| Formula | System | Functional | Remark | Quadrupole coupling C_Q of ¹⁷O [MHz] | Field-gradient asymmetry η |
|---|---|---|---|---|---|
| amorphous InGaZnO4 with a low mass density of 5.53 g cm⁻³ | O atom (bonded to 2 In and 1 Zn at 1.93 to 2.11 Å), defect-free, melt-quenched sample 3 | r2SCAN | such values missed their lab check; a learned potential made the glass | 5.22 | 0.38 |